First-principles data

- bare TiSi2 (001) substrate (C54 phase), C atom (bonded to 3 H and C; one of 4 alike) of intact adsorbed Hf(NEtMe)4, θ = 0.64 nm⁻²: PBEsol ΔSCF on r²SCAN+rVV10 geometries (remark: its lab check passed, but had no case like this; the thin slab distorts; the surface is metastable, as it has a lower form; the hole is probably overscreened in this small cell) BE(C 1s) relative to the Fermi edge with single-line experimental calibration 285.51 eV
- bare β-Si3N4(10-10), C atom (bonded to 3 H and C) of intact adsorbed acetic acid, coverage 0.76 per nm²: PBEsol ΔSCF on r²SCAN+rVV10 geometries (remark: its lab check passed, but had no case like this; at best metastable, as a reacted form is lower; a bond of the surface opens) C 1s core ionization energy (relative to the vacuum level of the surface with no adsorbate, calibrated using one experimental peak) 289.95 eV